Calculated properties

Within hybrid DFT (HSE06), N on Si's site next to Se on Si's site in diamond cubic Si in Fd-3m (charge 0, spin 1/2, about C3v symmetry, nucleus: Si with 4 Si at 2.36 Å, 4.45 Å from the atom with the most spin, mean of 3 alike) (remark: the cell is far too small for this state; sensitive to the k-mesh; the isotropic part lacks core polarization) is found to have a principal ²⁹Si hyperfine value (smallest in size) of -14.7 MHz, a principal ²⁹Si hyperfine value (middle in size) of -14.9 MHz and a principal ²⁹Si hyperfine value (largest in size) of -14.9 MHz.
Within hybrid DFT (HSE06), the V_{C}–P_{Si} complex in 3C-SiC (3C polytype, charge +2, spin 1/2, about C3v symmetry, nucleus: Si with 3 C at 1.84 to 1.86 Å, 3.27 Å from the atom with the most spin, mean of 3 alike) (remark: the isotropic part lacks core polarization) is found to have a principal ²⁹Si hyperfine value (smallest in size) of -28.7 MHz, a principal ²⁹Si hyperfine value (middle in size) of -30.1 MHz and a principal ²⁹Si hyperfine value (largest in size) of -53.1 MHz.
Within hybrid DFT (HSE06), Se_{Si} in zinc-blende SiGe (an ordered alloy, charge +1, spin 1/2, about Td symmetry, nucleus: Si with 4 Ge at 2.40 Å, 5.92 Å from the atom with the most spin, mean of 12 alike) (remark: the isotropic part lacks core polarization) is found to have a principal ²⁹Si hyperfine value (smallest in size) of -12.5 MHz, a principal ²⁹Si hyperfine value (middle in size) of -12.7 MHz and a principal ²⁹Si hyperfine value (largest in size) of -14.5 MHz.
Within hybrid DFT (HSE06), Hg on Si's site in β-Si3N4 in P63/m (charge +1, spin 3/2, about C1 symmetry, nucleus: Si with 4 N at 1.71 to 1.74 Å, 1.74 Å from the atom with the most spin, the higher in isotropic coupling's size of 2 such) (remark: the ground state is unsure; the isotropic part lacks core polarization) is found to have a principal ²⁹Si hyperfine value (smallest in size) of 9.52 MHz, a principal ²⁹Si hyperfine value (middle in size) of 9.80 MHz and a principal ²⁹Si hyperfine value (largest in size) of 10.0 MHz.